Computed values

r²SCAN gives Ba2PdThO6 (Fm-3m) an energy separation ΔE to the next valence band of 0.00 eV.
r²SCAN predicts that Au3SbS3 (R3c) has an energy separation ΔE to the next valence band of 0.44 eV.
r²SCAN predicts that PrMoO4Br (P-1) has an energy separation ΔE to the next valence band of 0.49 eV.
r²SCAN+rVV10 gives Fr2KLuCl6 (Fm-3m) an energy separation ΔE to the next valence band of 0.00 eV.